DFT results

We ran r²SCAN on a phosphorus-on-silicon substitution paired with a germanium-on-silicon substitution in β-Si₃N₄ (charge +1) (remark: such values missed their lab check) and found that its initial-state N 1s binding-energy shift from the perfect crystal (one atom 0.8 Å from the defect's centre) is 1.50 eV, its initial-state N 1s binding-energy shift from the perfect crystal (one atom 2.1 Å from the defect's centre) is 1.49 eV, its initial-state N 1s binding-energy shift from the perfect crystal (one atom 2.2 Å from the defect's centre) is 0.66 eV, its initial-state Si 2p binding-energy shift from the perfect crystal (mean over 2 atoms 2.6 Å from the defect's centre) is 0.67 eV, its initial-state N 1s binding-energy shift from the perfect crystal (one atom 2.7 Å from the defect's centre, the lower in value of 2 sorts there) is 0.63 eV and its initial-state N 1s binding-energy shift from the perfect crystal (one atom 2.7 Å from the defect's centre, the higher in value of 2 sorts there) is 1.43 eV.